DFT results

r²SCAN+rVV10 on rescaled r²SCAN geometries predicts that Cl trapped at a vacancy of Ru in ruthenium monosilicide in Pm-3m (remark: not checked against measurements; the small cell strains the interstitial, raising its energy) has a base-10 logarithm of the number of vacancies per host atom needed to bind half of the chlorine atoms at 100 °C of -64.2, a base-10 logarithm of the number of vacancies per host atom needed to bind half of the chlorine atoms at 400 °C of -36.3 and a base-10 logarithm of the number of vacancies per host atom needed to bind half of the chlorine atoms at 800 °C of -23.3. r2SCAN meta-GGA gives Cl trapped at a vacancy of Rh in RhAl in Pm-3m (remark: not checked against measurements; the small cell strains the interstitial, raising its energy) a base-10 logarithm of the number of vacancies per host atom needed to bind half of the chlorine atoms at 100 °C of -59.9, a base-10 logarithm of the number of vacancies per host atom needed to bind half of the chlorine atoms at 400 °C of -33.7 and a base-10 logarithm of the number of vacancies per host atom needed to bind half of the chlorine atoms at 800 °C of -21.5. r2SCAN meta-GGA predicts that Cl trapped at a vacancy of Al in AlMo3 in Pm-3n (remark: not checked against measurements) has a base-10 logarithm of the number of vacancies per host atom needed to bind half of the chlorine atoms at 100 °C of -78.4, a base-10 logarithm of the number of vacancies per host atom needed to bind half of the chlorine atoms at 400 °C of -44.4 and a base-10 logarithm of the number of vacancies per host atom needed to bind half of the chlorine atoms at 800 °C of -28.7. RPBE on rescaled r²SCAN geometries predicts that Cl trapped at a vacancy of N in ditantalum nitride in P-31m (lowest-energy N site) (remark: not checked against measurements; the lowest interstitial has a host atom off its site, which may take a high barrier to reach) has a base-10 logarithm of the number of vacancies per host atom needed to bind half of the chlorine atoms at 100 °C of -31.5, a base-10 logarithm of the number of vacancies per host atom needed to bind half of the chlorine atoms at 400 °C of -17.6 and a base-10 logarithm of the number of vacancies per host atom needed to bind half of the chlorine atoms at 800 °C of -11.1. PBEsol on rescaled r²SCAN geometries predicts that Cl trapped at a vacancy of Ru in Al3Ru2 in I4/mmm (remark: not checked against measurements) has a base-10 logarithm of the number of vacancies per host atom needed to bind half of the chlorine atoms at 100 °C of -42.2, a base-10 logarithm of the number of vacancies per host atom needed to bind half of the chlorine atoms at 400 °C of -23.7 and a base-10 logarithm of the number of vacancies per host atom needed to bind half of the chlorine atoms at 800 °C of -15.1. RPBE on rescaled r²SCAN geometries gives Cl trapped at a vacancy of Al in AlIr in Pm-3m (remark: not checked against measurements; the real crystal is probably full of vacancies, unlike this ideal one; the small cell strains the interstitial, raising its energy) a base-10 logarithm of the number of vacancies per host atom needed to bind half of the chlorine atoms at 100 °C of -52.1, a base-10 logarithm of the number of vacancies per host atom needed to bind half of the chlorine atoms at 400 °C of -28.9 and a base-10 logarithm of the number of vacancies per host atom needed to bind half of the chlorine atoms at 800 °C of -18.2. RPBE on rescaled r²SCAN geometries predicts that Cl trapped at a vacancy of Al in PtAl2 in Fm-3m (remark: not checked against measurements; a lower, broken-up form of the interstitial isn't counted) has a base-10 logarithm of the number of vacancies per host atom needed to bind half of the chlorine atoms at 100 °C of -30.3, a base-10 logarithm of the number of vacancies per host atom needed to bind half of the chlorine atoms at 400 °C of -16.3 and a base-10 logarithm of the number of vacancies per host atom needed to bind half of the chlorine atoms at 800 °C of -9.8. RPBE on rescaled r²SCAN geometries gives Cl trapped at a vacancy of N in ZrN in Fm-3m (remark: not checked against measurements; the small cell strains the interstitial, raising its energy) a base-10 logarithm of the number of vacancies per host atom needed to bind half of the chlorine atoms at 100 °C of -69.5, a base-10 logarithm of the number of vacancies per host atom needed to bind half of the chlorine atoms at 400 °C of -38.2 and a base-10 logarithm of the number of vacancies per host atom needed to bind half of the chlorine atoms at 800 °C of -23.8. r2SCAN meta-GGA gives Cl trapped at a vacancy of Si in titanium disilicide in Fddd (remark: not checked against measurements) a base-10 logarithm of the number of vacancies per host atom needed to bind half of the chlorine atoms at 100 °C of -65.3, a base-10 logarithm of the number of vacancies per host atom needed to bind half of the chlorine atoms at 400 °C of -36.3 and a base-10 logarithm of the number of vacancies per host atom needed to bind half of the chlorine atoms at 800 °C of -22.8. RPBE on rescaled r²SCAN geometries predicts that Cl trapped at a vacancy of Ni in trinickel aluminide in Pm-3m (remark: not checked against measurements; run without spin, though r2SCAN would give the crystal moments; the small cell strains the interstitial, raising its energy) has a base-10 logarithm of the number of vacancies per host atom needed to bind half of the chlorine atoms at 100 °C of -44.8, a base-10 logarithm of the number of vacancies per host atom needed to bind half of the chlorine atoms at 400 °C of -25.0 and a base-10 logarithm of the number of vacancies per host atom needed to bind half of the chlorine atoms at 800 °C of -15.8. r²SCAN+rVV10 on rescaled r²SCAN geometries predicts that Cl trapped at a vacancy of Al in cobalt aluminide in Pm-3m (remark: not checked against measurements; run without spin, though r2SCAN would give the crystal moments; the small cell strains the interstitial, raising its energy) has a base-10 logarithm of the number of vacancies per host atom needed to bind half of the chlorine atoms at 100 °C of -76.6, a base-10 logarithm of the number of vacancies per host atom needed to bind half of the chlorine atoms at 400 °C of -42.7 and a base-10 logarithm of the number of vacancies per host atom needed to bind half of the chlorine atoms at 800 °C of -27.1. RPBE on rescaled r²SCAN geometries predicts that Cl trapped at a vacancy in rhodium in Fm-3m (remark: not checked against measurements; the small cell strains the interstitial, raising its energy) has a base-10 logarithm of the number of vacancies per host atom needed to bind half of the chlorine atoms at 100 °C of -56.2, a base-10 logarithm of the number of vacancies per host atom needed to bind half of the chlorine atoms at 400 °C of -32.1 and a base-10 logarithm of the number of vacancies per host atom needed to bind half of the chlorine atoms at 800 °C of -21.0.